Calculated properties

formula	space group	case	theory	remark	result
corundum (aluminum oxide)	-	Rh on the Al site (RhAl), charge state +2, total spin 1, approximate point group C1	HSE06	-	integrated spin density summed over all Al sites 0.02 electrons; integrated spin density summed over all O sites 0.84 electrons; integrated spin density summed over all Rh sites 1.14 electrons
baddeleyite-type hafnia	-	Cu–Sr defect pair (Cu_i–Sr_Hf), charge 0, spin 1/2, about C1 symmetry, nucleus: Cu with 4 O at 1.90 to 1.93 Å and 2 Hf at 2.55 Å, part of the defect and with the most spin	r2SCAN on HSE06 geometries	-	integrated spin magnetization in the atom's Voronoi volume 0.562 electrons
amorphous mixed oxide of indium, gallium and zinc in the atomic proportions 5:1:6	-	Zn atom (bonded to 4 O; 3.71 Å from the defect) at an O vacancy (charge 0; the missing O was bonded to 2 In and 1 Ga; nearest metals In at 1.6 Å, Ga at 1.7 Å, In at 2.4 Å, Zn at 3.3 Å and In at 3.6 Å)	r²SCAN	such values missed their lab check; a learned potential made the glass; it may ionize in a larger cell	C_Q (e²qQ/h) of ⁶⁷Zn 19.5 MHz; EFG asymmetry parameter η 0.89
zincblende cadmium telluride	F-43m, no. 216	Cu on the Cd site (CuCd), spin state with total moment 1 μB for defect charge 0 and 0 μB for defect charge -1	HISS	-	mass-weighted atomic displacement between the relaxed 0 and -1 charge states 3.04 amu^½ Å; maximum atomic displacement between charge states 0 and -1 0.08 Å
surface reaction Al(N(CH3)2)2Cl(ads) → Al(N(CH3)2)Cl(ads) + N(CH3)2(ads) on Ni2Al3(10-11) with Al termination	-	-	harmonic transition-state theory on r2SCAN+rVV10//rev-vdW-DF2	the same calculation in rev-vdW-DF2 missed its lab check on barriers	200 °C forward rate constant, log10(k/s⁻¹) 4.0; 300 °C forward rate constant, log10(k/s⁻¹) 5.7; 400 °C forward rate constant, log10(k/s⁻¹) 6.9; log10 of the reverse rate coefficient in s⁻¹ per surface site at 300 °C, for unit coverages of the reacting species 6.4; reactive sticking coefficient at 300 °C (log10) 0.0
hexagonal La2O3	P-3m1	Si on La's site next to interstitial H, charge -2, C1 symmetry, local vibrational mode: the 3rd highest of 5	r²SCAN	the structure may be metastable in r2SCAN	mode kinetic energy fraction on the defect H 0.87; normalized kinetic energy distribution (KED) weight in the mode for a neighboring O atom 1.71 Å away from the defect's Si 0.03; polar angle θ of the displacement relative to c (defect H) 20 degrees
amorphous mixed oxide of indium, gallium and zinc in the atomic proportions 2:1:1	-	O atom (neighbours In at 2.08 Å (which has 5 O), In at 2.10 Å (4 O), In at 2.27 Å (4 O), In at 2.30 Å (5 O); 2.69 Å from the defect) at an O vacancy (charge 0; the missing O was bonded to 3 In and 1 Zn; nearest metals Zn at 1.5 Å, In at 2.1 Å, In at 2.1 Å, In at 2.6 Å and In at 3.5 Å)	r2SCAN ΔSCF	not checked against measurements; a learned potential made the glass; it may ionize in a larger cell	O 1s BE shift vs. mean O BE of the defect-free film 0.35 eV
a-MgSiO3	-	one He atom	PBE0-D3(BJ) on r2SCAN+rVV10 geometries	not checked against measurements; a learned potential made the glass	E(host + gas) − E(host) − E(free gas) at the most stable site (median of 5 cells) 0.02 eV
hydrolytic cleavage of the silicon–nitrogen bond of the SiCN model compound Si(CH3)2(NH2)-NHSiH3 facilitated by aqueous NH3	-	associative attack at 1 molar etchant, with 3 more water molecules included explicitly	LC-ωPBE-D3(BJ)/SMD//B3LYP-D4	this method missed its lab check; ωB97M-V's Si-N barriers are far below those from measured etch rates	maximum Gibbs energy rise from the reactants or any minimum to a later transition state at 25 °C 83.9 kJ/mol; log10 of the Eyring rate constant per bond (s⁻¹) at 25 °C and 1 M etchant -1.9
hydroxylated wurtzite ZnO(0001), with 5.6 bridging OH per nm²	-	O atom (in ClHOSn; bonded to H and Sn, and to Zn of the surface; donating an H bond to O) of the adsorbed product of the step O-SnCl3* + H2O → O-SnCl2(OH)* + HCl (earlier: SnCl4 binds at O-H and loses Cl as HCl), coverage 0.92 per nm²	r2SCAN+rVV10	the slab has an unscreened polarization field; the product may have lower forms	d_O-H 0.99 Å; d_O-Sn 2.09 Å; O(adsorbate)-Zn(surface) bond distance 2.01 Å; H-to-acceptor separation in the H bond donated to oxygen 1.79 Å; Δz above the uppermost heavy atom of the adsorbate-free surface 0.8 Å
interstitial O near the SiO2/4H-SiC interfaces on both polar faces	-	5.0 Å into the amorphous SiO2 from interface 2, the C face, (000-1), of 4H-SiC against SiO2, bonded to 2 Si at charge 0, bonded to 2 Si at charge -2	HISS	one site in one model; its depth differs with its charge; the same calculation in HSE06 missed its lab check	(0/-1) charge transition level above the VBM of 4H-SiC 2.40 eV
(100)-oriented Si0.5Ge0.5 with a 2×1 surface whose dimer atoms each carry one F	-	etch step (*Ge)(*GeF)(*Si)SiF + H(g) → (*Ge)(*GeF)SiHF + *Si• (H• breaking the Si-Si back bond), at a site with one Si that starts bonded to F at 1.59, Si at 2.35, Ge at 2.39 and Ge at 2.47 Å, whose 2.35 Å bond breaks, 1.22 nm² cell	r2SCAN+rVV10	its k-points omit Γ, so the gap may be too wide; one random arrangement of the alloy	pre-reaction highest occupied energy level of the slab with respect to vacuum -7.05 eV; lowest unoccupied orbital energy of the initial slab on the absolute vacuum scale -5.64 eV
O dangling bond (backed by one Si) with added CH3 near the interface of SiO2 on Si(001) (model 2)	-	3.8 Å deep in a-SiO2, measured from interface 2	r²SCAN	one site in one model; its depth differs with its charge; the site was built around H, so may be tight; a lower structure may be missing; not checked against measurements	passivation reaction energy (negative if exothermic) exchanging atoms with graphite and H2 molecules (Fermi level at mid-gap of Si) -1.32 eV; reaction energy for passivation by CH4 with release of 1/2 H2 (EF at Si mid-gap, negative = exothermic) -0.08 eV
surface step CH3C(N)NCH2O* + O* → CH3C(N)NCHO* + OH* on the (111) face of copper	-	-	harmonic transition-state theory on rev-vdW-DF2	this method missed its lab check on barriers	lg(kf/s⁻¹) at 200 °C, site-normalised, unit coverages 5.2; lg(kf/s⁻¹) at 300 °C, site-normalised, unit coverages 6.5; lg(kf/s⁻¹) at 400 °C, site-normalised, unit coverages 7.5; log10 of the reverse rate coefficient in s⁻¹ per surface site at 300 °C, for unit coverages of the reacting species -3.0
diamond cubic silicon	-	Si–Pt defect pair (Si_i–Pt_Si), spin state with total moment 1 μB for defect charge +1 and 0 μB for defect charge 0	HSE06	it has rearranged away from the named sites; such values missed their lab check	effective vibrational energy ħΩ of the charge +1 state along the +1/0 configuration coordinate 25 meV; energy released on relaxing charge state 0 from the equilibrium geometry of charge state +1 to its own 0.11 eV; Huang–Rhys factor on the q = 0 potential energy surface, starting from the q = +1 structure 4.5; effective vibrational energy ħΩ of the charge 0 state along the +1/0 configuration coordinate 24 meV; full width at half maximum of the emission band at 0 K for electron capture at charge +1 0.13 eV
SiC	P63mc	In on Si's site at the Si core of the Frank partial of vacancy type, 4H polytype, Burgers vector 1/4[0001], line along ⟨11-20⟩, fault plane (0001), lowest core structure found, one defect per 12.3 Å of line	r²SCAN	not checked against measurements	core-site defect level (+1/0) above bulk Ev 0.92 eV; core-site defect level (0/-1) above bulk Ev 1.51 eV; bulk defect level (0/-1) above Ev 0.22 eV
clean (100) surface of NiO	-	reaction Ni* + 2 HCl(g) + 2 PMe3(g) → Ni vacancy holding 2 H + NiCl2(PMe3)2(g) at a top Ni atom (originally bonded to 5 O), cell area 1.38 nm²	HSE06-D3(BJ)//r2SCAN+rVV10	not checked against measurements; another spin state is close in energy	net reaction energy per atom removed -2.30 eV
cubic tungsten	Pm-3n, no. 223	Cl–vacancy complex, ground-state W vacancy site, 8 W around Cl, vacancy formation counted, Cl reference gas-phase Cl2	RPBE on rescaled r2SCAN geometries	not checked against measurements	E_sol (no ZPE) 4.71 eV; solution energy E_sol with r²SCAN ZPE 4.73 eV
amorphous indium zinc oxide (In:Zn = 1:2 in atomic ratio) with interstitial oxygen	-	mean over 4 sites with 1 In + 3 Zn around the defect's anion, Fermi level at the conduction band minimum, against ½O2	HSE06	a learned potential made the glass; not checked against measurements, and a related check on crystals missed	formation energy of the defect in the -2 charge state -0.76 eV
6-atom palladium cluster on the bare (0001) face of β-Si3N4	-	lowest in energy among the heaped or upright isomers	r2SCAN+rVV10	the surface is metastable, as it has a lower form	minimum Pd–Pd distance within the cluster 2.61 Å; min. distance to a surface nitrogen atom 2.02 Å; Q_Bader of the cluster -0.14 e; Σm_Hirshfeld over the cluster atoms (spin only) 0.0 μ_B; adhesion energy from a single-point free-cluster reference at the supported geometry (positive if bound) 15.30 eV
bulk BP (F-43m) in which S substitutes for 6.25% of the P (N_S = 2.7×10²¹ cm⁻³)	-	neutral dopants in a periodic supercell, undoped r2SCAN lattice parameters, without SOC	HSE06 on r2SCAN geometries	not checked against measurements	energy shift of the top of the valence band on doping, with the cores of the host atoms lined up -0.155 eV; retained spectral weight at the valence band maximum (VBM) 98 %; proportion of the VBM wavefunction residing on S 2.3 %; ΔE_CBM (doped minus undoped, host cores aligned) -0.188 eV; retained spectral weight at the conduction band minimum (CBM) 97 %; sulfur character of the conduction band edge 6.2 %
amorphous mixed oxide of indium, gallium and zinc in the atomic proportions 2:3:1	-	In atom (with a share of the trapped electrons; neighbours O at 2.19, 2.20, 2.26, 2.28 and 2.44 Å; nearest metal Ga at 3.07 Å; 1.91 Å from the defect) at an O vacancy (charge 0; the missing O was bonded to 2 In and 2 Ga; nearest metals Ga at 1.7 Å, In at 1.9 Å, Ga at 2.6 Å, In at 2.7 Å and Ga at 3.6 Å)	LAK ΔSCF on r2SCAN geometries	not checked against measurements; a learned potential made the glass	In 3d BE shift vs. mean In BE of the defect-free film -0.25 eV
short-circuited Ag(001)/wurtzite AlN(0001)/Ag(001) capacitor	-	8 cation planes thick, fcc Ag strained to fit the film, abrupt single-domain model, at the interface that the polarization points toward	r2SCAN+rVV10	not checked against measurements; the electrode is strained by up to 7.0%; an electrode reconstructed	2D density of Al(film)···Ag(electrode) close contacts 29.2 per nm²; d_min(Al_film–Ag_electrode) 2.66 Å; average Al(film)–Ag(electrode) contact distance 2.89 Å
the aqueous oxidation of the Si-H bond of Si(SiH3)3-H (a cluster model of silicon) by HO2⁻	-	1 further explicit water, etchant at 1 mol/L, multistep oxidation	r2SCAN-D4/SMD//B3LYP-D4	this method missed its lab check; the change with temperature is unreliable; with so few waters the barrier may be far off	log10 of the Eyring rate constant per bond (s⁻¹) at 80 °C and 1 M etchant 6.7
amorphous In-Ga oxide (In:Ga = 3:1)	-	O atom (bonded to 2 In and 1 Ga; 2.51 Å from the defect) at interstitial H (charge -1; as H on metal; nearest metals In at 2.0 Å, In at 2.1 Å, In at 2.1 Å, In at 2.4 Å and In at 4.0 Å)	LAK on r2SCAN geometries	such values missed their lab check; a learned potential made the glass; usually not the lowest form at this charge	¹⁷O quadrupolar coupling constant C_Q 5.46 MHz
bulk ZnTe (F-43m) in which Li substitutes for 6.25% of the Zn (N_Li = 1.1×10²¹ cm⁻³)	-	periodic dopant array, charge state q = 0, cell fixed to the undoped r2SCAN+rVV10 lattice, no SOC	r²SCAN	not checked against measurements	εv − εF for the undoped host with a jellium background at matched hole concentration 0.250 eV
SiH3-H with its Si-H bond oxidized by H2O2 and F⁻ in aqueous solution	-	nonconcerted oxidation, 3 additional explicit H₂O, 1 M preformed etchant complex	ωB97M-V/C-PCM//B3LYP-D4	this method missed its lab check	G_rel of the reactant complex (RC) at 25 °C, with the infinitely separated reactants set to zero 24.8 kJ/mol; G(TS1) − ΣG(isolated reactants) at 25 °C (Si–O bond formation and 2 H transfers) 69.8 kJ/mol; Gibbs free energy of the intermediate (adduct) relative to the separated reactants at 25 °C 69.0 kJ/mol; Gibbs energy at 25 °C of the second activated complex (formation of H–O, scission of Si–H and O–O, transfer of hydrogen) taking the separated reactants as zero 118.1 kJ/mol; product-complex free energy at 25 °C, referenced to the free reactants -402.3 kJ/mol
Sn guest atoms at the symmetric (11-23)[1-100] tilt boundary of hcp Ru	-	1.21 solutes per nm² of boundary	RPBE	the same calculation in r2SCAN missed its lab check	E_seg at the most stable site (reference: most stable site in bulk Ru, negative = bound) -1.28 eV
the gas-phase ligand exchange Ru(Me-amd)2(CO)2 + AlCl3 → Ru(Me-amd)Cl(CO)2 + Al(Me-amd)Cl2	-	Me-amd: N,N'-dimethylacetamidinate	ωB97X-D3(BJ) (ωB97X-V for some structures)	-	298 K reaction entropy at 1 bar 21.1 J/(mol K); ΣZPE(products) − ΣZPE(reactants) 0.5 kJ/mol
thermal ALD of Pt on Pt(111) from Pt(CH3)2(CO)2, then O2, then H2	-	doses: 10 Pa for 2 s then 100 Pa for 10 s then 100 Pa for 10 s, with 5 s purges	a mean-field microkinetic model on rev-vdW-DF2 (worse than guessing on published processes)	this model missed its lab check; the model has no sink for the precursor's carbon, so any that stays limits growth; saturation is unsure, as dense layers rebuild the surface; self-limited growth, with solid C favoured	net growth per cycle (GPC) of Pt at 100 °C 8.8 atoms/nm²
TiO2-terminated tetragonal SrTiO3(001), initially bare, with 5.0 O per nm² each replaced by 2 Br	-	reaction O(surface) + Br2(g) → 2 Br(surface) + 1/2 O2(g), cell area 1.21 nm²	r2SCAN+rVV10	not checked against measurements; a rebuilt layer, which a real surface needn't reach	avg. reaction energy, zero to current coverage -0.04 eV
WSi2 (C11b), (112)[1-10] symmetric tilt GB, Al on W site	-	solute coverage of one atom per 0.82 nm²	RPBE	not checked against measurements	ΔE_seg for the lowest-energy segregation site, bulk WSi2 substitutional reference (negative = attractive) -1.29 eV